Calculated properties

We ran DD-PBE0 on HSE06 geometries on As on N's site next to Mn on Ga's site in wurtzite GaN (space group P63mc) (charge +2, spin 1, about C3v symmetry, nucleus: Ga with 4 N at 1.93 to 2.03 Å, 3.26 Å from the atom with the most spin, mean of 6 alike) (remark: the isotropic part lacks core polarization) and found that its isotropic ⁶⁹Ga hyperfine coupling a is 25.5 MHz and its axial ⁶⁹Ga hyperfine coupling b (A∥ = a + 2b) is 1.04 MHz.

We ran DFT-HSE06 on S_O–V_Ga in β-gallium(III) oxide (charge 0, spin 1/2, on the Ga site with 4 O at a mean 1.84 Å and the O site with 3 Ga at a mean 1.87 Å, about C1 symmetry, nucleus: Ga with 3 O at 1.83 to 1.87 Å and 1 S at 2.30 Å, 2.3 Å from the atom with the most spin) (remark: a lower, rearranged state exists; the isotropic part lacks core polarization) and found that its isotropic ⁶⁹Ga hyperfine coupling a is -69.2 MHz and its axial ⁶⁹Ga hyperfine coupling b (A∥ = a + 2b) is 3.08 MHz.